Si2SeS3 (space group Cm) by LDA (remark: doubtful: it includes the strain energy of another functional's geometry) => energy of mixing from SiSe2 and SiS2 in the C2/c structure 4.155 meV/atom